Crystal	System	Method	Remark	Result
GaP(110), otherwise clean	reaction CH3* + H* → CH4(g) (recombinative desorption) at two top atoms that face each other across a trough (Ga-CH3 and P-H), periodic cell with a 1.25 nm² cross section	HSE06-D3(BJ)//r2SCAN+rVV10	its k-points omit Γ, so the gap may be too wide	position of the reacted slab's lowest empty electronic state relative to E_vac after release of any product gas -3.69 eV
β-Si3N4(0001) with NH2 at 6.0 × 10¹⁴ cm⁻² and NH at 6.0 × 10¹⁴ cm⁻²	reaction N-SiH2(NHtBu)* + H → N-SiH(NHtBu)* + H2 (hydrogen abstraction by a radical; following N-H* + SiH2(NHtBu)2 → N-SiH2(NHtBu)* + tBuNH2; the grafted Si is bonded to one NH of the surface), periodic cell with a 1.50 nm² cross section	HSE06-D3(BJ)//r2SCAN+rVV10	-	position of the reacted slab's lowest empty electronic state relative to E_vac after release of any product gas -1.66 eV
otherwise saturated H/Si(001)-(2×1) surface	reaction CH3* + H* → CH4(g) (recombinative desorption) at facing atoms of two dimer rows (Si-CH3 and Ge-H), periodic cell with a 2.36 nm² cross section	HSE06-D3(BJ)//r2SCAN+rVV10	its k-points omit Γ, so the gap may be too wide	position of the reacted slab's lowest empty electronic state relative to E_vac after release of any product gas -3.91 eV
SiO2(101) (α-cristobalite, 4.9 single silanols/nm²)	reaction O-AlMe2* + tBuOH → O-AlMe(OtBu)* + CH4 (co-reactant's ligand exchange; following O-H* + AlMe3 → O-AlMe2* + CH4; the grafted Al is bonded to one O and one OH of the surface), periodic cell with a 1.63 nm² cross section	HSE06-D3(BJ)//r2SCAN+rVV10	-	position of the reacted slab's lowest empty electronic state relative to E_vac after release of any product gas -0.98 eV
Ge(100)(2×1) with two H atoms per dimer (one on each Ge)	etch step (*Ge)2(*GeH)Ge• + COF2(g) → (*Ge)2(*GeH)GeF + COF(g) (the dangling bond taking F from COF2), periodic slab with a lateral area of 1.28 nm²	r2SCAN+rVV10	its k-points omit Γ, so the gap may be too wide	position of the slab's lowest empty electronic level after the step and loss of any gaseous product (vacuum level set to zero) -3.83 eV
fluorine-terminated rutile SnO2(110), terminal F 4.7 nm⁻², bridging F 4.7 nm⁻²	etch step *SnF2 + *O + HF(g) + HF(g) → *SnF2-F + *O-H + HF(g) (HF splitting its H-F bond over SnF2 and O, with a second HF as the proton's relay), site Sn initially bonded to O at 2.02, 2.02, 2.03, 2.03 Å and F at 2.08, 2.08 Å, 1.29 nm² cell	HSE06-D3(BJ)//r2SCAN+rVV10	sensitive to the slab's thickness	position of the slab's lowest empty electronic level after the step and loss of any gaseous product (vacuum level set to zero) -7.84 eV
Si(111) surface with each topmost Si atom bonded to one H atom	etch step (*Si)3SiH + NF2(g) → (*Si)3Si• + NHF2(g) (NF2• taking H), periodic slab with a lateral area of 1.15 nm²	HSE06-D3(BJ)//r2SCAN+rVV10	its k-points omit Γ, so the gap may be too wide	position of the slab's lowest empty electronic level after the step and loss of any gaseous product (vacuum level set to zero) -3.80 eV
hydroxylated m-HfO2(-111) (2.3 terminal OH nm⁻², 2.3 bridging OH nm⁻²)	reaction OH* + tBuOH → OtBu* + H2O (surface group's replacement), periodic cell with a 1.31 nm² cross section	HSE06-D3(BJ)//r2SCAN+rVV10	-	position of the reacted slab's lowest empty electronic state relative to E_vac after release of any product gas -1.68 eV